monoclinic SiTeS(100) surface (P21/c)
functional: DD-RSH-CAM, as a correction to r2SCAN+rVV10
ionisation energy by DD-RSH-CAM: 6.29 eV
electron affinity by DD-RSH-CAM: 3.18 eV

tetragonal Cu2InAlTe4(110) surface (I-4)
functional: DD-RSH-CAM, as a correction to r2SCAN+rVV10
ionisation energy by DD-RSH-CAM: 5.53 eV
electron affinity by DD-RSH-CAM: 3.50 eV

trigonal Ba5Nb4O15(0001) surface (P-3m1)
functional: DD-RSH-CAM, as a correction to r2SCAN+rVV10
ionisation energy by DD-RSH-CAM: 6.64 eV
electron affinity by DD-RSH-CAM: 1.54 eV

orthorhombic Ac3AlSe6(110) surface (Cmc21)
functional: DD-RSH-CAM, as a correction to r2SCAN+rVV10
ionisation energy by DD-RSH-CAM: 6.06 eV
electron affinity by DD-RSH-CAM: 2.78 eV